DFT results

[r²SCAN+D3(BJ)-ATM] Ca₃PdIn₃Sn₂ in P6̄2m, (101̄0) face, 19.6 Å slab: work function = 3.48 eV
[AM05] Sr₂ZnHg₂Al in P6̄m2: electronic DOS in a window of about ±0.4 eV centered on the Fermi energy = 0.565 states/eV per atom